Calculated properties

Q: What does r²SCAN+rVV10 give for the (001) surface of SrTh4N5 (P4/nmm)?
A: The surface energy is 0.58 J/m².

Task: estimate the PBE result for a (331)-oriented rocksalt ZnS surface (Fm3̄m) (remark: perhaps lowered by a distortion).
Answer: surface energy 0.08 J/m²

Q: What does r2SCAN give for a (121)-oriented AlYO₃ surface (Imma)?
A: The surface energy is 1.50 J/m².

Task: estimate the r²SCAN+rVV10 result for a (001)-oriented Au₂Hf surface (I4/mmm).
Answer: surface energy 2.01 J/m²